First-principles data

* defect chalcopyrite HgGa2Se4 [I-4], +2% uniaxial strain along [001]: GLLB-SC m_h* (harmonic average over directions) 0.300 m_e